Formula, Symmetry, System, Method, Remark, Result
UAu2Al, Pnma, "La substituting for U, 1 in 8", DFT (PBEsol), not the ground state, "cell length a 8.485 Å; b lattice parameter 6.801 Å; lattice parameter c 5.473 Å; doped-site bond distance d_avg, averaged over the 13 nearest neighbours 3.238 Å; relative change in volume per atom 1.025 %"
HfZrC, "P3m1, trigonal", "oxygen-on-carbon substitution (O_{C}), 1 out of 9", DFT (PBEsol), -, substitution energy E_sub -3.4 eV
Ti₂TaAlC₂, "P3̄m1, trigonal", "nitrogen-on-carbon substitution (N_{C}) (next to 3 Ta and 3 Ti), 1 out of 16", DFT (r2SCAN), doubtful, substitution energy E_sub -1.2 eV
Lu5Ir2, C2/c, -, vdW-DF2, -, theoretical VBM–CBM gap 0.0 eV
laitakarite (Bi₄Se₃), "R3̄m, rhombohedral", "vanadium-on-bismuth substitution (3-fold site), 1 out of 16", mBEEF, "doubtful: the moment doesn't fit the electron count, so bands are partly filled on this k-mesh", M_tot per cell 3.768 μB; max. atomic spin moment ms 2.851 μB
CoNbGe₂, "P4/nmm, tetragonal", "(100) surface plane, 5.5 Å thick layer", DFT (r2SCAN), -, E_vac − EF 4.6 eV
NaRhS₂, "P3̄m1, trigonal", -, DFT (PBEsol), -, atomic volume 18 Å³ per atom
SrZrCu₁₀, "Pmmm, orthorhombic", "neutral copper vacancy defect (Vac_{Cu}) (site 4 of 5), 24-atom cell, chemical potentials of the pure elements", r²SCAN+rVV10, -, E_form 0.9 eV
Mn₃Co₄Si, "I4/mmm, tetragonal", -, DFT (r2SCAN), -, DOS near EF (about ±0.4 eV) 0.559 states/eV per atom; spin polarization near the Fermi level 67.66 %; max. atomic spin moment ms 3.186 μB
In6CPN, P-1, -, PET-MAD-S 1.6 (machine-learned potential), -, Voigt–Reuss–Hill shear modulus 19.81 GPa; Hill-averaged Young's modulus 53.10 GPa; max. Γ phonon freq. (computed cell) 468.6 cm^-1; mixing energy relative to In₆CN₂ and In₆CP₂ in the C2/m structure 18.05 meV/atom; isotropic Poisson ratio (VRH) 0.340; polycrystalline P-wave velocity 3.459 km/s
Ga₂AlAs₃, "R3, rhombohedral", "germanium-on-aluminum substitution (Ge_{Al}) (site 1 of 2), 1 out of 8", DFT (PBEsol), doubtful, substitution energy E_sub 1.5 eV
Rb₂AuCl, "R3̄m, rhombohedral", "(101̄0) surface plane, 8.1 Å thick layer", mBEEF, -, electron affinity (EA) 2.3 eV